Simulation summary

When magnesium selenide (MgSe) (space group P6_3/mmc, #194) is calculated with r²SCAN+rVV10, the modulus of rigidity (Hill average) is 17.97 GPa, the E_VRH is 48.62 GPa and the Poisson's ratio (Voigt–Reuss–Hill average) is 0.353.
We ran DFT (PBEsol) on BiCd2Ag3O6 (space group C2/m, #12) and found that its bulk modulus B is 101 GPa.
When MoLuN2 (space group R-3m, #166) is calculated with r2SCAN meta-GGA, the electronic DOS in a window of about ±0.2 eV centered on the Fermi energy is 0.384 states/eV per atom and the mean Fermi velocity ⟨vF⟩ is 4.551 10⁵ m/s.
We ran DFT (PBEsol) on ordered Mg0.5Zn0.5S0.5Se0.5 (space group Pm, #6) ((001) biaxial strain, ε = -0.8%) and found that its static dielectric constant ε0 is 8.
When orthorhombic caesium lead bromide (space group Pnma, #62) (uniaxial strain ∥ [001]: +2%) is calculated with MACE-MPA-0 (machine-learned potential), the strain energy Es is 0.641 meV per atom and the tension-positive uniaxial stress is 0.257 GPa.
When ZnSr3O4 (space group Amm2, #38) (lattice parameters set to Ba3ZnO4 values) is calculated with r2SCAN meta-GGA, the median optical transition energy E_med is 7.128 eV.
We ran r2SCAN meta-GGA on SnGe (space group C2/m) (+1.6% biaxial strain in the (001) plane, other dimensions held) and found that its average nearest-neighbour interatomic distance is 2.587 Å, its smallest first-neighbour distance of tin is 2.682 Å and its longest Sn bond length in the first coordination shell is 2.855 Å.
When ordered Cd0.5Hg0.25Zn0.25S (space group Pm, #6) (under biaxial strain of +3% in the (001) plane, other dimensions fixed) is calculated with GLLB-SC, the hole effective mass mh* harmonically averaged over directions is 0.377 m_e.
We ran rSCAN on GaMn3 (space group P6_3/mmc, #194) (remark: not the ground state) and found that its net magnetic moment μ is 1.5 μ_B/atom. In the lab, GaMn3 (tetragonal D0_22, I4/mmm) shows a saturation moment per atom of 0.25 μB (approximate value).
When ordered In0.75Al0.25P0.5Sb0.5 (space group Amm2, #38) is calculated with DFT (PBEsol), the formation energy from the elements is -0.1 eV atom⁻¹.
We ran evGW0@r²SCAN on LiIn5S4Se4 (space group P-42m) and found that its calculated bandgap energy is 2.4 eV.
When RuUSb2 (space group P4/nmm, #129) is calculated with DFT (PBEsol), the average volume per atom is 21 Å^3/atom.